First-principles data

[r²SCAN on HSE06 geometries] zinc blende indium(III) phosphide, vacancy–vacancy complex (Vac_P–Vac_In), charge +1, spin 1/2, about Cs symmetry, nucleus: P with 4 In at 2.55 to 2.57 Å, 4.07 Å from the atom with the most spin: site spin magnetisation (Voronoi-cell integration) = 0.043 electrons